Computed values

When triclinic AgF6Zr (P-1) is calculated with r²SCAN, the density is 4.20 g/cm³, the energy above competing phases is 70 meV/atom and the cohesive energy is 4.69 eV/atom.